Simulation summary

Task: estimate the MACE-MPA-0 (machine-learned potential) result for GaIrV in P$\bar{6}$2m.
Answer: bulk modulus K 190 GPa

Q: What does PET-OMAD-S (machine-learned potential) give for rhombohedral AlBiO$_3$ in R3c?
A: The bulk modulus K is 137 GPa.

Q: What does MACE-MPA-0 (machine-learned potential) give for In$_5$Ni$_6$Sn in R32?
A: The bulk modulus K is 85 GPa.

Task: estimate the SevenNet-0 (machine-learned potential) result for Al$_8$PdTi$_2$ in P4/mmm.
Answer: bulk modulus K 102 GPa

Q: What does PET-MAD-S 1.6 (machine-learned potential) give for Zn2ScPd2 in C2/m (remark: doubtful: the cell is unstable against strain in DFT)?
A: The bulk modulus K is 86 GPa.

Task: estimate the MACE-MPA-0 (machine-learned potential) result for Ba$_2$HfO$_6$Pt in Fm$\bar{3}$m.
Answer: bulk modulus K 164 GPa

Task: estimate the MACE-MPA-0 (machine-learned potential) result for AgCuSnZr in F$\bar{4}$3m.
Answer: bulk modulus K 103 GPa

Task: estimate the PBEsol result for trichromium silicide in Fm$\bar{3}$m.
Answer: bulk modulus K 233 GPa